Calculated properties

Q: What does r2SCAN+rVV10 give for Ru(0001), with a quarter layer of O in hcp hollows (2×2), after adsorbing 15.9 F per nm² (1.01 nm² cell) (remark: a rebuilt layer, which a real surface needn't reach; from a provisional projection)?
A: The ⟨ICOHP⟩ of F–Ru bonds, added F bound to 2 Ru is -2.46 eV and the average F–Ru ICOBI of added F atoms coordinated to 2 Ru is 0.28.